Computed values

MS2 run on Na2AgPO4 in I-42m, neutral P vacancy, 32-atom cell, from the pure elements (remark: doubtful: it includes the strain energy of another functional's geometry) finished: ΔEf = 11.95 eV
DFT-PBEsol run on Al6AgCa in P4/mmm, neutral Ca vacancy, vs. pure elements, 32 atoms/cell finished: ΔEf = 2.65 eV
r²SCAN+D3(BJ) run on Hf3ZrS7Se in P3m1, neutral S vacancy (site 3 of 7), 36-atom cell, from the pure elements finished: ΔEf = 3.92 eV
DFT-r2SCAN run on VHf3C2As2 in P3m1, neutral antisite vanadium on the Hf sublattice (site 2 of 3), vs. pure elements, 32 atoms/cell finished: ΔEf = 1.34 eV
DFT-PBEsol run on Al3In4AsSb6 in Cm, neutral In vacancy (site 2 of 4), vs. pure elements, 42 atoms/cell (remark: doubtful) finished: ΔEf = 1.99 eV
AM05 run on Ni2Nb3 in I4/mmm, neutral antisite Ni on the Nb sublattice (14-fold site), Nb-rich case, periodic cell with 25 atoms (remark: doubtful: it includes the strain energy of another functional's geometry) finished: ΔEf = 0.52 eV
DFT (LDA) run on Zn2Ni3Ba in P6/mmm, neutral Zn vacancy, vs. pure elements, 36 atoms/cell (remark: doubtful: it includes the strain energy of another functional's geometry) finished: ΔEf = 2.04 eV
DFT-PBEsol run on ordered ZnS0.25Se0.75 in P3m1, neutral antisite Zn on the S sublattice, vs. pure elements, 32 atoms/cell finished: ΔEf = 4.36 eV
DFT-r2SCAN run on ZnTiSc2N in P4/mmm, neutral N vacancy, vs. pure elements, 30 atoms/cell finished: ΔEf = 5.30 eV
r²SCAN+SOC run on AlGa2InSb4 in Amm2, neutral antisite Al on the Ga sublattice, vs. pure elements, 32 atoms/cell (remark: doubtful: it includes the strain energy of another functional's geometry) finished: ΔEf = -0.10 eV
r²SCAN+SOC run on Al6CuNi3Ru2 in P4mm, neutral antisite Cu on the Al sublattice (site 1 of 6), vs. pure elements, 48 atoms/cell (remark: doubtful: it includes the strain energy of another functional's geometry) finished: ΔEf = 2.44 eV
r²SCAN+rVV10 run on MoNCl3 in P-1, neutral Cl vacancy (site 4 of 6), vs. pure elements, 40 atoms/cell finished: ΔEf = 1.92 eV